monoclinic Mg3Zn5Mo8O33 (Pm) | HSEsol | heat of formation -1.96 eV atom⁻¹
tetragonal NaNi7Bi intermetallic (P4/nmm) | r2SCAN+rVV10 | heat of formation 0.00 eV atom⁻¹